DFT results

[the study of a defect (r2SCAN, against HSE06's band edges)] β-MgMoO4, H_i defect: E_form (mid-gap Fermi level, growth conditions favoring the defect) = 0.44 eV
[the study of a defect (r2SCAN+rVV10, against HSE06's band edges)] Rb2US4 (I4/mmm, tetragonal), Fe_i defect: E_form (mid-gap Fermi level, growth conditions favoring the defect) = 1.19 eV, midgap interstitial formation energy E_form relative to the elemental phase = -0.51 eV
[the study of a defect (r2SCAN, against HSE06's band edges)] Mg2GeSiN4 (Pmn2_1, orthorhombic), Ag_Si defect: E_form (mid-gap Fermi level, growth conditions favoring the defect) = 6.59 eV
[the study of a defect (r2SCAN+rVV10, against HSE06's band edges)] Sn3O4 (P21/c), Ti on Sn's site: E_form (mid-gap Fermi level, growth conditions favoring the defect) = 0.27 eV
[the study of a defect (r2SCAN, against HSE06's band edges)] SrCaZn2As3 (C2/m, monoclinic), Ag_i defect: E_form (mid-gap Fermi level, growth conditions favoring the defect) = 1.24 eV, midgap interstitial formation energy E_form relative to the elemental phase = 1.15 eV
[the study of a defect (r2SCAN, against HSE06's band edges, with one trapped carrier's self-interaction removed)] cristobalite-type BAsO4 (I-4, tetragonal), Ge_As defect: E_form (mid-gap Fermi level, growth conditions favoring the defect) = 1.10 eV
[the study of a defect (r2SCAN, against HSE06's band edges, with one trapped carrier's self-interaction removed)] Al2SnO4 (Ama2, orthorhombic), Li_i defect: E_form (mid-gap Fermi level, growth conditions favoring the defect) = 1.17 eV, midgap interstitial formation energy E_form relative to the elemental phase = -1.36 eV
[the study of a defect (r2SCAN+rVV10, against HSE06's band edges)] CaAl2Br8 (C2/m), Co on Al's site: E_form (mid-gap Fermi level, growth conditions favoring the defect) = 1.19 eV, E_form (lowest-energy defect site, midgap E_F, growth conditions favouring the defect) = 1.19 eV
[the study of a defect (r2SCAN, against HSE06's band edges)] CaMo2O7 (P21), Cu on Ca's site: E_form (mid-gap Fermi level, growth conditions favoring the defect) = 0.18 eV
[the study of a defect (r2SCAN+rVV10, against HSE06's band edges)] ordered Sb2Se1.5S1.5 (Pmc2_1, orthorhombic), O_i defect: E_form (mid-gap Fermi level, growth conditions favoring the defect) = 0.59 eV, midgap interstitial formation energy E_form relative to the elemental phase = -1.41 eV
[the study of a defect (r2SCAN+rVV10, against HSE06's band edges)] Pb2SbI (R-3m, rhombohedral), Ag_i defect: E_form (mid-gap Fermi level, growth conditions favoring the defect) = 1.25 eV, midgap interstitial formation energy E_form relative to the elemental phase = 1.25 eV
[the study of a defect (r2SCAN, against HSE06's band edges)] Ag2(ClO4)(SCN) (C2/c, monoclinic), Zn_i defect: E_form (mid-gap Fermi level, growth conditions favoring the defect) = 4.19 eV, midgap interstitial formation energy E_form relative to the elemental phase = 1.26 eV
[the study of a defect (r2SCAN+rVV10, against HSE06's band edges)] Ca2Bi10O17 (P1), interstitial Ga: E_form (mid-gap Fermi level, growth conditions favoring the defect) = 0.99 eV, midgap interstitial formation energy E_form relative to the elemental phase = -1.12 eV
[the study of a defect (r2SCAN, against HSE06's band edges)] La4Ti3O12 (R-3, rhombohedral), Se_i defect: E_form (mid-gap Fermi level, growth conditions favoring the defect) = 3.86 eV, midgap interstitial formation energy E_form relative to the elemental phase = 3.86 eV
[the study of a defect (r2SCAN, against HSE06's band edges, with one trapped carrier's self-interaction removed)] La3Ga5O12 (Ia-3d), interstitial Zn: E_form (mid-gap Fermi level, growth conditions favoring the defect) = 1.06 eV, midgap interstitial formation energy E_form relative to the elemental phase = 0.80 eV
[the study of a defect (r2SCAN, against HSE06's band edges)] Zn3BeSe4 (P-43m, cubic), Cr_Zn defect: E_form (mid-gap Fermi level, growth conditions favoring the defect) = 0.73 eV
[the study of a defect (r2SCAN, against HSE06's band edges)] Ag2HgGeSeS3 (Cm, monoclinic), Co_Ag defect: E_form (mid-gap Fermi level, growth conditions favoring the defect) = 0.14 eV
[the study of a defect (r2SCAN+rVV10, against HSE06's band edges)] ordered AlSb0.5As0.5 (I-42d, tetragonal), Mg_Al defect: E_form (mid-gap Fermi level, growth conditions favoring the defect) = 0.39 eV
[the study of a defect (r2SCAN+rVV10, against HSE06's band edges)] As2Te2Se (R-3m), interstitial Zn: E_form (mid-gap Fermi level, growth conditions favoring the defect) = 1.67 eV, midgap interstitial formation energy E_form relative to the elemental phase = 0.25 eV
[the study of a defect (r2SCAN, against HSE06's band edges)] monoclinic Cu2GeS3, Cl_i defect: E_form (mid-gap Fermi level, growth conditions favoring the defect) = 3.51 eV, midgap interstitial formation energy E_form relative to the elemental phase = 2.13 eV
[the study of a defect (r2SCAN, against HSE06's band edges)] TiV2O7 (Pa-3), Mn on Ti's site: E_form (mid-gap Fermi level, growth conditions favoring the defect) = 0.19 eV
[the study of a defect (r2SCAN+rVV10, against HSE06's band edges)] Bi4GeSe7 (P-3m1, trigonal), Cu_i defect: E_form (mid-gap Fermi level, growth conditions favoring the defect) = 0.39 eV, midgap interstitial formation energy E_form relative to the elemental phase = 0.24 eV
[the study of a defect (r2SCAN, against HSE06's band edges, with one trapped carrier's self-interaction removed)] Ba2Y2O5 (C2/m, monoclinic), Ca_Y defect: E_form (mid-gap Fermi level, growth conditions favoring the defect) = -0.21 eV
[the study of a defect (r2SCAN, against HSE06's band edges)] ordered Sn0.5Ge0.5O2 (Cmmm, orthorhombic), Na_i defect: E_form (mid-gap Fermi level, growth conditions favoring the defect) = 2.05 eV, midgap interstitial formation energy E_form relative to the elemental phase = 0.07 eV
[the study of a defect (r2SCAN, against HSE06's band edges)] zinc-blende AlP, O_i defect: E_form (mid-gap Fermi level, growth conditions favoring the defect) = 2.47 eV, midgap interstitial formation energy E_form relative to the elemental phase = -2.05 eV
[the study of a defect (r2SCAN+rVV10, against HSE06's band edges)] Ag2In2Se3S (C2, monoclinic), Ag_i defect: E_form (mid-gap Fermi level, growth conditions favoring the defect) = 0.67 eV, midgap interstitial formation energy E_form relative to the elemental phase = 0.67 eV
[the study of a defect (r2SCAN+rVV10, against HSE06's band edges)] Ba2SiTe4 (P21/m), interstitial Ni: E_form (mid-gap Fermi level, growth conditions favoring the defect) = 1.36 eV, midgap interstitial formation energy E_form relative to the elemental phase = 0.71 eV
[the study of a defect (r2SCAN+rVV10, against HSE06's band edges)] SrCaMgP2 (Cmc2_1, orthorhombic), Li_i defect: E_form (mid-gap Fermi level, growth conditions favoring the defect) = -0.11 eV, midgap interstitial formation energy E_form relative to the elemental phase = -0.48 eV
[the study of a defect (r2SCAN, against HSE06's band edges)] CdAsP (Pna2_1, orthorhombic), Zn_i defect: E_form (mid-gap Fermi level, growth conditions favoring the defect) = 1.95 eV, midgap interstitial formation energy E_form relative to the elemental phase = 1.33 eV
[the study of a defect (r2SCAN, against HSE06's band edges, with one trapped carrier's self-interaction removed)] MgCdSi2As4 (I-4, tetragonal), K_Cd defect: E_form (mid-gap Fermi level, growth conditions favoring the defect) = 2.11 eV, E_form (lowest-energy defect site, midgap E_F, growth conditions favouring the defect) = 2.11 eV
[the study of a defect (r2SCAN, against HSE06's band edges)] Fe3Al2Si3 (P-1), interstitial N: E_form (mid-gap Fermi level, growth conditions favoring the defect) = 3.62 eV, midgap interstitial formation energy E_form relative to the elemental phase = 0.62 eV
[the study of a defect (r2SCAN, against HSE06's band edges, with one trapped carrier's self-interaction removed)] In2AlN3 (Cmc2_1, orthorhombic), vanadium on the indium site: E_form (mid-gap Fermi level, growth conditions favoring the defect) = -0.23 eV